Task: estimate the HSE06 on r²SCAN+rVV10 geometries result for a free-standing (110) film of 6 cation layers cut from tetragonal (P42/nmc) Hf0.5Zr0.5O2 (indexed on a 3.6 × 3.6 × 5.2 Å cell, Hf and Zr in alternate planes, with 1 H2O taken up on each face per 26 Å² cell) (remark: not checked against measurements; it may have no barrier to the lower form; only metastable).
Answer: energy relative to the bulk monoclinic (P21/c) phase and free H2O at 0 K 328.7 meV per cation

Task: estimate the r²SCAN on r²SCAN+rVV10 geometries result for a free-standing (110) film of 8 cation layers cut from polar orthorhombic (Pca21) HfO2 (polar axis c, with 1 H2O taken up on each face per 36 Å² cell) (remark: not checked against measurements).
Answer: energy relative to the bulk monoclinic (P21/c) phase and free H2O at 0 K 295.5 meV per cation and energy of the crystal that it was cut from relative to the bulk monoclinic (P21/c) phase 61.7 meV per cation